[MACE-MPA-0 (machine-learned potential)] tetragonal Y3Pt2Zn [P4/mmm]: volume = 21.8 Å³/atom
[DFT (PBEsol)] ScIn4N5 [I-4m2] (remark: doubtful: the gap is so narrow that the bands may be inverted): electron effective mass = 0.08 m_e
[r2SCAN+D3(BJ)] trigonal LaAl2Si2 [P-3m1]: calculated band gap = 0.00 eV
[SCAN+rVV10] monoclinic Ca2Os2SiGeC [Cm]: density of states within about 0.4 eV of the Fermi level = 0.332 states/eV per atom, energy of mixing from Ca2Os2Ge2C and Ca2Os2Si2C in the C2/m structure = -0.313 meV/atom
[DFT (PBEsol)] triclinic ordered Zn0.75Cd0.25S0.25Se0.5Te0.25 [P1], +1.6% uniaxial deformation along [001], cell otherwise fixed: energy relative to the unstrained cell = 1.838 meV/atom, uniaxial stress, positive in tension = 1.512 GPa
[SevenNet-0 (machine-learned potential)] orthorhombic ordered Cs0.5Rb0.5S [Imm2]: lowest optical phonon at the zone centre (negative if imaginary) = 60.21 cm⁻¹
[HSE06 hybrid DFT] rhombohedral AlVCl6 [R-3]: magnetic moment = 0.25 μB/atom
[rigid-ion Morse (force field)] monoclinic ordered CaTiSn0.5Si0.5O5 [C2], (010)-plane biaxial strain: +0.75% (remark: without LO-TO splitting): highest zone-center phonon = 935 cm-1
[SevenNet-0 (machine-learned potential)] trigonal ordered Cs0.5Rb1.5KAs [P3m1], uniaxially strained by +1% along [0001] (remark: without LO-TO splitting): highest zone-center phonon = 95 cm-1
[DFT (PBEsol)] rhombohedral Ga7AsSb6 [R3m]: elastic constant C33 = 108.3 GPa, elastic constant C44 = 28.64 GPa, Poisson's ratio (Hill average) = 0.252, Vickers hardness (empirical estimate) = 4.795 GPa, longitudinal speed of sound in a polycrystal = 4.160 km/s, transverse speed of sound in a polycrystal = 2.394 km/s
[r2SCAN meta-GGA] MgHg4Se4Te [I-4m2]: volume = 30.0 Å³/atom
[r2SCAN+rVV10] trigonal ordered VS1.5Te0.5 [P3m1]: calculated band gap = 0.00 eV
[DFT-LDA] HP3-SiS2, (110)-plane biaxial strain: -0.8%: energy relative to the unstrained cell = 0.564 meV/atom, mean in-plane stress, positive in tension = -0.560 GPa
[DFT (PBEsol)] rhombohedral MgSnN2 [R3m]: elastic constant C44 = 43.83 GPa, Poisson's ratio (Hill average) = 0.302, longitudinal speed of sound in a polycrystal = 6.223 km/s, transverse speed of sound in a polycrystal = 3.312 km/s, elastic Debye temperature = 456.3 K
[DFT (PBEsol)] tetragonal ordered Sc0.6Ga0.2Al0.2N [I4mm] (remark: doubtful: the gap is so narrow that the bands may be inverted): hole mass (harmonic mean over directions) = 0.309 m_e
[r2SCAN meta-GGA] orthorhombic BaMgCdSb2 [F222]: volume = 31.0 Å³/atom
[HSE06 hybrid DFT] ZrNi4Ga [F-43m]: volume = 12.7 Å³/atom
[revTPSS] trigonal LiInTe2 [P-3m1], 6 GPa: volume = 23.5 Å³/atom
[DFT (PBEsol)] tetragonal Bi2O2Se [I4/mmm], (110)-plane biaxial strain: +1.5%: lowest optical phonon at the zone centre (negative if imaginary) = 31.20 cm⁻¹
[WC] monoclinic ordered Mg0.5Cd0.5S0.25Te0.75 [Cm]: hole mass (harmonic mean over directions) = 0.332 m_e, shear modulus (Hill average) = 12.61 GPa, Young's modulus (Hill average) = 34.60 GPa, Poisson's ratio (Hill average) = 0.372, longitudinal speed of sound in a polycrystal = 3.658 km/s
[WC] rhombohedral Ta2AlC [R3m] (remark: doubtful: it includes the strain energy of another functional's geometry): formation energy = -0.59 eV/atom
[PET-OMAD-S (machine-learned potential)] tetragonal Pt2Si, (100)-plane biaxial strain: -1.2% (remark: without LO-TO splitting): highest zone-center phonon = 351 cm-1
[r2SCAN meta-GGA] rhombohedral ordered Ga0.75Al0.25P [R3m], uniaxially strained by -2.4% along [0001]: calculated smallest direct gap = 1.810 eV
[DFT (PBEsol)] hexagonal LaCuSb [P6_3mc], constrained to the LaPtSb lattice (remark: doubtful): resistivity at 300 K = 100.1 μΩ cm
[HSE06 hybrid DFT] In3Al4P4As3 [R3m]: lattice constant a = 4.059 Å, lattice constant c = 69.79 Å, density = 4.007 g/cm³, mean distance to the nearest neighbour = 2.448 Å, shortest distance from P to its first shell of neighbours = 2.359 Å, longest distance from P to its first shell of neighbours = 2.563 Å
[DFT (PBEsol)] orthorhombic Ni3V2O8 [Cmce]: magnetic moment = 0.46 μB/atom
[r2SCAN meta-GGA] tetragonal Cr3WSb8 [P422], (110)-plane biaxial strain: -2.4%: strain normal to the (110) plane = 1.541 %
[MS-PBEl] tetragonal ZrZnAl2 [P4/mmm]: density of states within about 0.2 eV of the Fermi level = 0.251 states/eV per atom
[r2SCAN+D3(BJ)] trigonal Ti2SnS2Se4 [P3m1], constrained to the Hf2SnS2Se4 lattice (remark: without LO-TO splitting): highest zone-center phonon = 329 cm-1
[DFT (PBEsol)] orthorhombic Ba4Mg2PtAuSn4 [Imm2]: calculated band gap = 0.00 eV
[DFT (PBEsol)] cubic Pd [Fm-3m], (110)-plane biaxial strain: +0.8%: resistivity at 300 K = 8.2 μΩ cm [experiment: unstrained Pd (Fm-3m): resistivity = 10.8 μΩ cm (293 K)]
[DFT (PBEsol)] MgHg6Te7 [R3m] (remark: without LO-TO splitting): highest zone-center phonon = 253 cm-1